DFT results

Na2(ClO4)2·H2O (C2/c)
functional: r²SCAN+rVV10
magnetization M: 0.00 μ_B/atom

RbIBr2 (Pa-3)
functional: r²SCAN+rVV10
magnetization M: 0.00 μ_B/atom

cubic CsOsCl6 (F-43m)
functional: r²SCAN+rVV10
magnetization M: 0.00 μ_B/atom

Li2MnCrO4 (C2/m)
functional: r²SCAN+U
magnetization M: 0.00 μ_B/atom